According to optB88-vdW//r²SCAN+rVV10, an inhibitor layer of butylphosphonic acid (bound by BuPO3H2 → PC4H10O3* + ½ H2) on clean W(110) (lateral cell area: 1.48 nm²) (remark: r2SCAN+rVV10 missed its lab check on layers' densities and losses) has a reaction energy per added molecule from 0 to 0.7 per nm² of -2.82 eV, a reaction energy per added molecule from 0.7 to 1.3 per nm² of -2.96 eV, a reaction energy per added molecule from 1.3 to 2 per nm² of -3.18 eV, a reaction energy per added molecule from 2 to 2.7 per nm² of -3.04 eV, a reaction energy per added molecule from 2.7 to 3.4 per nm² of -2.98 eV and a reaction energy per added molecule from 3.4 to 4 per nm² of -3.29 eV. At the r²SCAN+rVV10 level, a freestanding HfO2 membrane with (100) faces and 6 cation layers, derived from the antipolar orthorhombic Pbca polymorph (H2O adsorbed on both surfaces at 4 per 26 Å² each, indexed to lattice parameters 10.0, 5.2 and 5.0 Å) (remark: the same calculation in HSE06 missed its lab check; some molecules are loosely bound and turn easily; sensitive to the arrangement of H; the k-mesh can miss a band edge) shows an ionisation energy from the bulk band edge (mean of both faces) of 7.95 eV. At the r²SCAN-D4//ωB97X-D3(BJ) level, gaseous EtCOMe (name: 2-butanone) shows an IE_ad of 9.08 eV. According to CCSD(T)//ωB97X-D3(BJ), the dissociation of BClI into BCl and I in the gas phase (remark: not checked against measurements) has a BDE(0 K) of 1.70 eV. At the transition-state theory on r²SCAN+rVV10 level, the reaction [C6H5N]H* + MoOF4 → [C6H5N]MoOF3* + HF at a full inhibitor layer of aniline (bound by aniline → C6H6N* + ½ H2; 2.6 per nm²) on clean Mo(110) (1.54 nm² slab cell, gas phase at 10 Pa) (remark: not checked against measurements; each molecule is taken to wait as the bound ion; with estimated vibrations) shows a common logarithm of the rate coefficient for the reverse process (per second) at 400 °C of 4.9, an activation energy from the local Arrhenius slope for gaseous product desorption at 400 °C of 0.57 eV, a lg(A/s⁻¹), desorption of the gaseous product, T = 400 °C of 15.5, a log10 k_des (k_des in s⁻¹) for the gaseous product at 400 °C of 11.2 and a log10 of the reaction probability per surface collision at 400 °C of -5.3. According to transition-state theory on HSE06-D3(BJ)//r²SCAN+rVV10, the reaction [C6H6N]* + Mo(NtBu)2(NMe2)2 → NMe2* + [C6H6N]Mo(NtBu)2(NMe2) (Mo(NtBu)2(NMe2)2 = bis(tert-butylimido)bis(dimethylamido)molybdenum) at a full inhibitor layer of aniline (bound by aniline + OH* → C6H6N* + H2O; 4.5 per nm²) on amorphous Al2O3 film surface with an areal OH density of 7.2/nm² (1.11 nm² slab cell, gas phase at 10 Pa) (remark: not checked against measurements; a higher saddle may lie on the way; a surface atom is drawn up, over an unknown barrier; an inhibitor lifts off the surface, over an unknown barrier; crowded by its periodic images; from a constrained structure, not a true saddle; includes a rearrangement of the surface; one patch of a glass that a learned potential made; the slab has a lower form; the top may be a constrained point on the way into the layer; with estimated vibrations) has an Arrhenius activation energy of the reaction from the adsorbed state at 250 °C of 3.41 eV and a log10[k(250 °C)/s⁻¹] for the adsorbed precursor state reacting of -22.7. At the rev-vdW-DF2//r²SCAN+rVV10 level, the reaction Ru(tmm)(CO)3 → Ru(tmm)(CO)2* + CO (Ru(tmm)(CO)3 = tricarbonyl(trimethylenemethane)ruthenium) on amorphous SiO2 surface with a Si-CH3 density of 4.1 nm⁻² (lateral cell area: 1.45 nm²) (remark: not checked against measurements; may include the release of crowding strain; one patch of a glass that a learned potential made; the slab may have a lower form) shows a reaction energy before product desorption, relative to the separated reactants of 1.00 eV, a reaction energy from the separated reactants to the separated products of 1.21 eV and an energy of desorption of the volatile product of 0.21 eV. At the r²SCAN+rVV10 level, a single Co adatom on the Cu(111) surface (remark: this method missed its lab check on metal adatoms) shows an adatom adsorption energy, E_ads = E(slab+atom) − E(slab) − E(atom) of -3.142 eV. At the rev-vdW-DF2 level, Ni(CH3N(CH3)CH2C(CH3)O)(dmap) adsorbed on Si-terminated NiSi2(111) (dmap: 1-dimethylamino-2-propoxide) shows a d_min(Ni–Si), adsorbate Ni to surface Si of 2.26 Å, a shortest nickel-nickel bond from adsorbate to surface of 2.46 Å, a d_min(O–Si), adsorbate O to surface Si of 1.67 Å, a d_min(C–Si), adsorbate C to surface Si of 2.05 Å, a d_min(N–Si), adsorbate N to surface Si of 2.09 Å and a d_max(C-C) within the adsorbate of 1.54 Å. At the r²SCAN level, polar orthorhombic (Pca21) HfO2 with Mg on 3.12% of the cation sites and compensating vacancies on 1.56% of the O sites ((111) film at 0% biaxial strain, one quasi-random Hf31MgO63 cell, uniform polarization reversal with the polar and spacer layers swapping roles) (remark: not checked against measurements; another path to the same state is lower) shows a ferroelectric switching barrier of 65.3 meV per formula unit. According to r²SCAN+rVV10, a 180° ferroelectric domain wall lying in the (10-10) plane of wurtzite Al0.870B0.130N (IDB* zigzag wall, one random alloy configuration, 216-site supercell) has a mean Al bond length inside a domain of 1.882 Å, a mean B bond length inside a domain of 1.651 Å, a mean Al bond length at the domain wall of 1.877 Å and a mean B bond length at the domain wall of 1.632 Å. At the r²SCAN+rVV10 level, an S atom (bonded to 3 Ru of the surface) of reacted COS (split into CO (on Ru) and S (on Ru)) on (0001) face of ruthenium with 25% of its hcp hollows filled by oxygen in a 2×2 superstructure (coverage 0.99 × 10¹⁴ cm⁻²) (remark: other products may be lower) shows a smallest r(S–Ru) to a substrate atom of 2.30 Å, a max. S-Ru bond length (adsorbate-substrate) of 2.31 Å and a z − z(top heavy atom of the adsorbate-free surface) of 0.7 Å.